Compound; Symmetry; Functional; Remark; Result
La₂Ir₄AuSb₃; No. 115; r2SCAN; -; "Drude plasma energy ħΩ_p 2.98 eV; RMS Fermi velocity 4.86 ×10⁵ m/s; ρλ 28.3 ×10⁻¹⁶ Ω m²; minimum unscreened plasma frequency 2.05 eV; largest principal plasma frequency 3.35 eV; product of resistivity and electron mean free path along the most favourable axis 22.0 ×10⁻¹⁶ Ω m²"
Ca₂Au₃In; No. 44; r2SCAN; -; worst-axis ρ_0λ 19.9 ×10⁻¹⁶ Ω m²
Cs₂SeCl₂F₄; No. 139; r2SCAN+rVV10; -; formation enthalpy -2.10 eV atom⁻¹
C₃₀H₁₈O₆; No. 2; r2SCAN+rVV10; -; "density-of-states mass of conduction electrons 4.8 m0; effective density of states in the conduction band at 300 K 2.6e+20 cm⁻³; energy difference between the first and second conduction bands 0.22 eV; effective hole mass 1.5 m0; DOS effective mass m*_DOS (holes) 3.8 m0; N_V (300 K) 1.9e+20 cm⁻³"
LaSnGe; No. 63; r2SCAN; -; worst-axis ρ_0λ 98.1 ×10⁻¹⁶ Ω m²
Pd6PtBi; P4/mmm; r2SCAN; -; worst-axis ρ_0λ 12.4 ×10⁻¹⁶ Ω m²
CuAu₄Zn₄; No. 139; r2SCAN; -; "magnitude of the Zn quadrupole coupling constant 7.00 MHz; highest nuclear quadrupole resonance frequency of zinc 2.09 MHz"
YHf₂B₆; No. 191; r2SCAN; -; "Bader partial charge averaged over Y sites 1.58 e; Bader partial charge averaged over Hf sites 1.69 e; Bader partial charge averaged over B sites -0.83 e"
W5Mo4; C2/m; r2SCAN; -; "imaginary dielectric function ε_2 (interband only) at 0.5 eV 26; imaginary dielectric function ε_2 (interband only) at 0.75 eV 25; imaginary dielectric function ε_2 (interband only) at 1 eV 22; imaginary dielectric function ε_2 (interband only) at 1.25 eV 18; imaginary dielectric function ε_2 (interband only) at 1.5 eV 20; imaginary dielectric function ε_2 (interband only) at 2 eV 29"
PtZn2Ga; P63/mmc; r2SCAN; -; formation enthalpy -0.47 eV atom⁻¹
Y₂SnF₈; No. 12; r2SCAN; -; electron effective mass 1.20 m0
Gd₇Pd₃; No. 186; r2SCAN; -; formation enthalpy -0.54 eV atom⁻¹
Nb₁₁W; No. 71; r2SCAN; metallic, and in good metals electrons carry most of the heat; "ratio of bulk modulus to shear modulus 6.73; longitudinal wave velocity 4.84 km/s; shear wave velocity 1.70 km/s; average sound velocity 1.94 km/s; θ_D 221 K; glass limit of κ_lat 0.67 W m⁻¹ K⁻¹"
HfTa₂B₆; No. 191; r2SCAN; -; "ε′(633 nm) -12; ε_2 at 633 nm 15"
PSeCl; No. 12; r2SCAN+rVV10; -; "effective mass of holes at 4° to the bc-plane normal 1.1 m0; b-axis hole mass m_h,b 4.1 m0; hole effective mass m_h* at 4° from [001] 5.9 m0"
SrAg₂In₂; No. 12; r2SCAN; -; "hyperbolic bandwidth 0.00 eV; average imaginary part of the interband relative permittivity (800–2500 nm) 32"
C₁₂H₈N₂O₆S; No. 31; HSE06; -; computed energy band gap 3.93 eV
Rb₂Pb₂BiSb; No. 156; r2SCAN+rVV10; -; "per-atom electron population of the occupied Sb(5p) states 3.7; centre of gravity of the occupied Sb 5p states with respect to the top of the valence band -2.01 eV"
RhTiF₆; No. 2; HSE06; -; computed energy band gap 2.58 eV
CsLi₂Cd₂Cl₇; No. 139; r2SCAN+rVV10; -; "density-of-states mass of conduction electrons 0.60 m0; effective density of states in the conduction band at 300 K 1.2e+19 cm⁻³; energy difference between the first and second conduction bands 1.22 eV; effective hole mass 1.8 m0; DOS effective mass m*_DOS (holes) 6.6 m0; N_V (300 K) 4.2e+20 cm⁻³"
C16H20N10O4S2Zn; P-1; r2SCAN+rVV10 shifted to the HSE06 gap; -; "n at 589 nm along the indicatrix axis 52° from the crystallographic c axis 1.54; RI at 589 nm (vibration direction 55° from b) 1.90; 589 nm refractive index along an indicatrix axis inclined at 32° to a 2.25"
Ni₂VGa; No. 139; r2SCAN; -; "per-atom electron population of the occupied Ni(3d) states 8.9; occupied Ni 3d band center relative to the Fermi level -2.30 eV; per-atom electron population of the occupied V(3d) states 3.9; occupied V 3d band center relative to the Fermi level -2.31 eV; per-atom electron population of the occupied Ga(4s) states 1.2; occupied Ga 4s band center relative to the Fermi level -7.92 eV"
LaZrSbO₆; No. 149; r2SCAN; -; "minimum antimony–oxygen bond distance d_min 1.99 Å; minimum zirconium–oxygen bond distance d_min 2.10 Å; minimum lanthanum–oxygen bond distance d_min 2.47 Å"
C₁₆H₁₆Cl₂N₂O₃; No. 2; r2SCAN+rVV10; -; minimum carbon–chlorine bond distance d_min 1.74 Å